1. GaIr3Y2Si4 [C222, No. 21]: DFT-HSE06 density of electronic states g(E) within roughly 0.4 eV on either side of the Fermi level 0.373 states/eV per atom
2. MgAu6 [P4/mmm]: DFT-HSE06 density of electronic states g(E) within roughly 0.4 eV on either side of the Fermi level 0.239 states/eV per atom
3. Mg14GaSn [P-6m2]: r2SCAN+SOC density of electronic states g(E) within roughly 0.4 eV on either side of the Fermi level 0.391 states/eV per atom
4. 4H-BaCrO3 [P63/mmc], neutral O vacancy (site 2 of 2), 40-atom cell: DFT-PBEsol (remark: not the ground state) density of electronic states g(E) within roughly 0.4 eV on either side of the Fermi level 0.441 states/eV per atom, DOS spin polarization near E_F 90.66 %, net spin magnetic moment per cell 17.96 μB, largest on-site spin moment 1.927 μB
5. 1T-VSe2, Br_Se defect, 1 in 18: rVV10 density of electronic states g(E) within roughly 0.4 eV on either side of the Fermi level 0.691 states/eV per atom, DOS spin polarization near E_F 13.09 %, net spin magnetic moment per cell 3.246 μB, largest on-site spin moment 0.745 μB
6. Ti2SiGe3 [C222], neutral Ge-on-Si antisite, 36-atom cell: DFT (LDA) density of electronic states g(E) within roughly 0.4 eV on either side of the Fermi level 0.396 states/eV per atom
7. Fe2YGeP [I4mm, No. 107], neutral v_Y defect, 25-atom cell: DFT-HSE06 (remark: doubtful: the average over energy may be far from the value at the Fermi level itself, and can even change the other way) density of electronic states g(E) within roughly 0.4 eV on either side of the Fermi level 0.434 states/eV per atom
8. Cu2ZnSnO4 [Pmm2]: DFT-r2SCAN density of electronic states g(E) within roughly 0.4 eV on either side of the Fermi level 0.146 states/eV per atom, DOS spin polarization near E_F -0.55 %, largest on-site spin moment 0.628 μB
9. CuAg2SiS4 [I-4, No. 82], Co_Cu defect, 1 in 4: DFT-PBEsol density of electronic states g(E) within roughly 0.4 eV on either side of the Fermi level 0.495 states/eV per atom, DOS spin polarization near E_F 6.32 %, net spin magnetic moment per cell 2.649 μB, largest on-site spin moment 1.938 μB
10. Ag6YMg [C2/m, No. 12], neutral v_Ag defect (next to 8 Ag, 3 Mg and 1 Y), 32-atom cell: r2SCAN+SOC density of electronic states g(E) within roughly 0.4 eV on either side of the Fermi level 0.387 states/eV per atom
11. Pt2Te3 [C2/m, No. 12], W_Pt defect (next to 3 Pt and 3 Te), 1 in 12: DFT-HSE06 density of electronic states g(E) within roughly 0.4 eV on either side of the Fermi level 0.251 states/eV per atom
12. Ag6TeO8 [R-3, No. 148]: DFT-r2SCAN density of electronic states g(E) within roughly 0.4 eV on either side of the Fermi level 0.347 states/eV per atom
13. SrPbCuO3 [C2/c]: revTPSS density of electronic states g(E) within roughly 0.4 eV on either side of the Fermi level 0.152 states/eV per atom
14. MoTa2N3 [P-62m, No. 189], neutral v_Mo defect, 36-atom cell: DFT-r2SCAN density of electronic states g(E) within roughly 0.4 eV on either side of the Fermi level 0.270 states/eV per atom
15. TiHf2NbO8 [P1], neutral O vacancy (site 4 of 4), 36-atom cell: DFT-HSE06 density of electronic states g(E) within roughly 0.4 eV on either side of the Fermi level 0.060 states/eV per atom, DOS spin polarization near E_F 74.78 %, net spin magnetic moment per cell 3 μB, largest on-site spin moment 0.679 μB
16. Au3AgY6La2 [I4mm, No. 107]: DFT-r2SCAN density of electronic states g(E) within roughly 0.4 eV on either side of the Fermi level 0.971 states/eV per atom, max. Γ phonon freq. (computed cell) 156.9 cm^-1, mixing enthalpy with respect to P4/mmm LaY3Ag2 and P4/mmm LaY3Au2 -2.102 meV atom⁻¹